First-principles data

monoclinic AlGaSe3 (Cc) was studied in PET-MAD-S 1.6 (machine-learned potential), where its formation energy from the elements equals -0.8 eV atom⁻¹. S substituting for F in SrCuF4 (I4/mcm) (1 in 16) was studied in PBEsol, where its substitution energy E_sub equals 4.4 eV. A neutral Si-on-Ni antisite in IrNiSi (P4/nmm) (24-atom cell) was studied in PBEsol+DMFT, where its long-time d-shell moment in the paramagnet (maximum over sites) equals 0.110 μ_B and its maximum instantaneous local moment of a d shell equals 0.969 μ_B. The (111) facet of cubic UN2 (Fm-3m) (film thickness 12.1 Å) was studied in HSE06, where its E_vac − E_VBM equals 6.0 eV. The (100) facet of tetragonal Hf2Ti2BiSb (I4mm) (film thickness 4.0 Å) was studied in HSE06, where its workfunction equals 3.6 eV. Within PBEsol+DMFT, the (11-20) facet of rhombohedral CuFeSb (R3m) (film thickness 6.1 Å) (remark: doubtful: the cells may differ in a second way, such as a distortion that only some of them made, so their differences needn't come from the stated change) is found to have a long-time d-shell moment in the paramagnet (maximum over sites) of 2.450 μ_B and a maximum instantaneous local moment of a d shell of 2.678 μ_B. Within LDA, Cu substituting for Sn in SnHg3S4 (I-42m) (1 in 4) is found to have a substitution energy E_sub of -0.8 eV. The (11-20) surface of KClF2 (R-3m) (6.5 Å film) was studied in LDA, where its theoretical energy band gap equals 3.1 eV. Within PBEsol, a neutral La interstitial in monoclinic La4BiAsSe2 (P2/m) (pure-element reservoirs, 32-atom supercell) is found to have a defect formation enthalpy ΔHf of 3.3 eV. Within HSE06, the (110) facet of orthorhombic Cu2SiS3 (Cmc2_1) (film thickness 16.3 Å) is found to have an electron affinity χ of 3.5 eV. Within r²SCAN+SOC, tetragonal ZrTaV2Ge2 (P4mm) is found to have a density of states N(E) averaged over approximately EF ± 0.4 eV of 0.441 states/eV per atom. The (010) facet of monoclinic Ir2MnTe6 (C2/m) (film thickness 7.9 Å) was studied in PBEsol, where its workfunction equals 4.8 eV. The (110) facet of monoclinic K2RuBr6 (C2/m) (film thickness 11.7 Å) was studied in PBEsol, where its γ_surf equals 0.1 J/m^2. Within vdW-DF3-opt1, a neutral O interstitial defect in orthorhombic Si3C (Cmcm) (32 atoms/cell) is found to have a density of states N(E) averaged over approximately EF ± 0.4 eV of 0.105 states/eV per atom. The (11-20) facet of trigonal Cu3Al (P3m1) (film thickness 6.6 Å) was studied in HSE06, where its density of states N(E) averaged over approximately EF ± 0.2 eV equals 0.175 states/eV per atom. Ag substituting for Mg (site 2 of 2) in Mg3HgS4 (Pmn21) (1 in 12) was studied in HSE06, where its theoretical largest spacing between adjacent energy levels near the Fermi level equals 2.181 eV, its theoretical HOMO-LUMO gap equals 0.644 eV, its total spin moment ms of the cell equals 1 μ_B and its largest local spin magnetic moment μ_spin equals 0.232 μ_B.